DFT results

When FeCo4Al3 (No. 123) is calculated with r2SCAN, the G-modulus is 128 GPa and the tensile modulus is 315 GPa.
When LiMgZrAl (F-43m) is calculated with r2SCAN, the G-modulus is 31 GPa and the tensile modulus is 80 GPa.
When Ti3WO9 (No. 5) is calculated with r2SCAN+U, the G-modulus is 89 GPa and the tensile modulus is 227 GPa.
We ran r2SCAN+U+rVV10 on Co3Ge2O5Cl4 (No. 8) and found that its G-modulus is 25 GPa and its tensile modulus is 65 GPa.
When Pd5Hg2Sn (No. 123) is calculated with PBEsol, the G-modulus is 53 GPa and the tensile modulus is 143 GPa.
When Ir2InGa (No. 123) is calculated with r2SCAN, the G-modulus is 82 GPa and the tensile modulus is 217 GPa.
We ran r2SCAN on Cu3Au-type Ni3Sn and found that its G-modulus is 86 GPa and its tensile modulus is 224 GPa.
When Ag2Hg2SiSe3S2 (No. 1) is calculated with LDA, the G-modulus is 15 GPa and the tensile modulus is 42 GPa.
We ran r2SCAN on Ba5In3HfTa3O18 (P-1) and found that its G-modulus is 89 GPa and its tensile modulus is 227 GPa.
When CuSeO4 (cupric selenate) (No. 2) is calculated with r2SCAN+U+rVV10, the G-modulus is 27 GPa and the tensile modulus is 68 GPa.
We ran r2SCAN on TiAu2 (No. 139) (spin-restricted) and found that its G-modulus is 38.6 GPa and its tensile modulus is 108 GPa.
When HfTaN2 (No. 57) is calculated with r2SCAN, the G-modulus is 185 GPa and the tensile modulus is 464 GPa.
We ran r2SCAN on Y6Hf12Ga4N9 (No. 2) and found that its G-modulus is 102 GPa and its tensile modulus is 252 GPa.
When AlTe (C2/m) is calculated with r2SCAN+rVV10, the G-modulus is 13 GPa and the tensile modulus is 32 GPa.
We ran r2SCAN+rVV10 on LuTe3 (lutetium tritelluride) (No. 2) and found that its G-modulus is 13 GPa and its tensile modulus is 35 GPa.
We ran r2SCAN+rVV10 on Sc11Ni8Bi11 (No. 5) and found that its G-modulus is 51 GPa and its tensile modulus is 128 GPa.
We ran r2SCAN on LaIrIn (No. 189) and found that its G-modulus is 31 GPa and its tensile modulus is 84 GPa.
We ran r2SCAN on ScHfSb (No. 194) (spin-restricted) and found that its G-modulus is 36.6 GPa and its tensile modulus is 97.6 GPa.
We ran r2SCAN on RuPt (No. 123) and found that its G-modulus is 139 GPa and its tensile modulus is 362 GPa.
When ZrBe2 (I41/amd) is calculated with r2SCAN, the G-modulus is 40 GPa and the tensile modulus is 108 GPa.
When Cu5Zr12N18 (No. 189) is calculated with r2SCAN, the G-modulus is 44 GPa and the tensile modulus is 123 GPa.
When Y2SiO4S (No. 57) is calculated with r2SCAN, the G-modulus is 69 GPa and the tensile modulus is 167 GPa.
When NpZrC2 (No. 166) is calculated with r2SCAN, the G-modulus is 113 GPa and the tensile modulus is 281 GPa.
When Eu6ClF13 (No. 11) is calculated with r2SCAN, the G-modulus is 32 GPa and the tensile modulus is 83 GPa.